First-principles data

SnGeO4 (Cmmm), +2% biaxial strain in the (001) plane; PBEsol; strain energy 7.893 meV per atom; mean biaxial stress (tension positive) 5.991 GPa
GeSi$_{2}$O$_{6}$ (C222, orthorhombic), -1% biaxial strain in the (100) plane; PET-OMat-S (machine-learned potential); strain energy 1.507 meV per atom; mean biaxial stress (tension positive) -1.617 GPa
ordered AlP$_{0.5}$As$_{0.5}$ (R3m, rhombohedral), -2.4% biaxial strain in the (0001) plane; r2SCAN; strain energy 15.42 meV per atom; mean biaxial stress (tension positive) -4.826 GPa
antiperovskite Sc$_{3}$InN (Pm-3m, cubic), -4.5% biaxial strain in the (001) plane, other dimensions held; PET-MAD-S 1.6 (machine-learned potential); strain energy 62.59 meV per atom; mean biaxial stress (tension positive) -14.79 GPa
Ru$_{4}$Ir$_{3}$ (P3m1, trigonal), +1.5% uniaxial strain along [11-20], other dimensions held; CHGNet 0.3.0 (machine-learned potential); strain energy 3.773 meV per atom; uniaxial stress σ (positive in tension) 5.663 GPa
In$_{5}$GaN$_{6}$ (Cm, monoclinic), +1.6% uniaxial strain along [001], other dimensions held; MACE-MPA-0 (machine-learned potential); strain energy 2.278 meV per atom; uniaxial stress σ (positive in tension) 2.955 GPa
BiSb$_{3}$Te$_{6}$ (R3m, rhombohedral), -1% uniaxial strain along [1-100]; PBE+D3(BJ); strain energy 0.513 meV per atom; uniaxial stress σ (positive in tension) -0.523 GPa
Co$_{3}$Pd (Imm2, orthorhombic), -1.2% biaxial strain in the (010) plane; PET-OMat-S (machine-learned potential); strain energy 4.016 meV per atom; mean biaxial stress (tension positive) -4.559 GPa
3C-SiC (F-43m, cubic), +3% biaxial strain in the (001) plane; Tersoff (force field); strain energy 23.29 meV per atom; mean biaxial stress (tension positive) 11.63 GPa
PbSnSeTe (P4/mmm, tetragonal), -2% biaxial strain in the (001) plane; PBEsol; strain energy 11.75 meV per atom; mean biaxial stress (tension positive) -3.184 GPa
CoNiCu (P3m1, trigonal), -3% uniaxial strain along [1-100]; PET-OMat-S (machine-learned potential); strain energy 6.830 meV per atom; uniaxial stress σ (positive in tension) -6.468 GPa
LaYGeI$_{2}$ (R3m, rhombohedral), +3% biaxial strain in the (0001) plane, other dimensions held; PBE+D3(BJ); strain energy 14.45 meV per atom; mean biaxial stress (tension positive) 2.179 GPa
ordered Sn$_{0.5}$Ge$_{0.5}$ (P3m1, trigonal), -1.2% uniaxial strain along [0001]; PBEsol (remark: doubtful); strain energy 1.180 meV per atom
PdPt2Te3 (Cmc21), +2% biaxial strain in the (001) plane, other dimensions held; PET-OMat-S (machine-learned potential); strain energy 10.69 meV per atom; mean biaxial stress (tension positive) 3.599 GPa
BaSr$_{2}$Ti$_{3}$O$_{9}$ (P-3m1, trigonal), +2% biaxial strain in the (11-20) plane; rigid-ion Morse (force field); strain energy 10.30 meV per atom; mean biaxial stress (tension positive) 6.489 GPa
Bi$_{2}$Te$_{3}$ (R-3m, rhombohedral), +2.4% biaxial strain in the (0001) plane, other dimensions held; PBE+D3(BJ); strain energy 10.60 meV per atom; mean biaxial stress (tension positive) 1.995 GPa